DFT results

Formula; Symmetry; System; Method; Remark; Displacement of Mg from the lattice site [Å]
zinc-blende Ge0.5Si0.5; F-43m; Mg(Si), ordered structure, neutral charge state, 2 unpaired electrons; r²SCAN; rough, as its electronic state depends on the k-points; 0.01